DFT results

Formula; Symmetry; System; Theory; Result
tetragonal dichromium boride (Cr₂B); I4/mcm, No. 140; -; r2SCAN meta-GGA; N(E) within ~0.4 eV of EF 0.758 states/eV per atom
RhCo5Ni4; P1; Cu substituting for Ni (site 2 of 4), 1 in 12; HSEsol; "N(E) within ~0.4 eV of EF 0.308 states/eV per atom; spin polarization near the Fermi level -37.54 %; total spin magnetic moment of the cell 42.05 Bohr magnetons; max. atomic spin moment ms 2.274 Bohr magnetons"
FeCo3B4; Pm; -; MS-B86bl; "N(E) within ~0.4 eV of EF 0.476 states/eV per atom; spin polarization near the Fermi level -22.02 %; max. atomic spin moment ms 1.354 Bohr magnetons"
hexagonal Pt₂Ca; P6₃/mmc, No. 194; -; GGA-PBEsol; N(E) within ~0.4 eV of EF 0.578 states/eV per atom